## NaInTe2 [Ibam, #72]
r²SCAN+rVV10 results
calculated energy band gap: 1.02 eV